Compound, Symmetry, Theory, Remark, Result
orthorhombic Au1 Ca1 In1 Mg1, Cmc21, DFT-r2SCAN, -, elastic shear modulus 26.9 GPa; Young's modulus E 69.7 GPa; Poisson's ratio ν 0.30; crystallographic density Dx 6.67 g/cm^3; B 56.7 GPa; elastic anisotropy index Aᵁ 0.61
triclinic K1 O8 Pu1 S2, P-1, DFT-r2SCAN, -, effective electron mass at 27° to the [1−1−1] direction 39 m_e
Cs2PbCl4, I4/mmm, r2SCAN+rVV10, -, hole eff. mass (ab plane) 0.24 m_e
tetragonal Li8 N2 Po1, I41md, DFT-r2SCAN, -, energy separation between the two highest valence bands 0.00 eV
tetragonal Cu3 Ga1 La2 Sn4, P-4m2, DFT-r2SCAN, -, L* 80; CIELAB a* 1; CIELAB b* 0.00; chroma C* 1
tetragonal Hf1 Ir1 Pt2, P4/mmm, DFT-r2SCAN, -, unscreened Drude plasma frequency ħω_p 4.59 eV; minimum unscreened plasma energy over polarizations 4.33 eV; energy of the lowest plasmon mode 9.99 eV; solar-weighted absorptance of an optically thick sample 46 %; T_lum (film thickness 10 nm) 21 %; hyperbolic bandwidth 0.00 eV
orthorhombic F7 Rb2 Zn2, Cmmm, DFT-r2SCAN, -, DOS at EF 0.11 per eV per atom
Rb2LiCaBr5, Cmc21, DFT-HSE06, -, calculated band-gap energy 5.6 eV
Pd2CuZn3Ga3, P-62m, DFT-r2SCAN, -, cell volume per atom 14 Å³ per atom
trigonal Nb2 Ta7, P-3m1, DFT-r2SCAN, -, absorption cross section per unit volume of a small sphere in water from 400 to 700 nm 18 μm²/μm³; absorption cross section per unit volume of a small sphere in water from 700 to 1350 nm 3.7 μm²/μm³
tetragonal Pt1 Ta1 Ti2, P42/mmc, DFT-r2SCAN, "metallic, and in good metals electrons carry most of the heat", bulk modulus divided by modulus of rigidity 1.96; longitudinal sound velocity 5.19 km s⁻¹; transverse wave speed cT 2.86 km s⁻¹; average speed of sound 3.19 km s⁻¹; Debye temperature TD 374 K; κ_min 0.94 W m⁻¹ K⁻¹
GeVO4, I-4, r2SCAN+U, -, mean net atomic charge of Ge from Bader analysis 2.51 e; mean net atomic charge of V from Bader analysis 2.20 e; mean net atomic charge of O from Bader analysis -1.18 e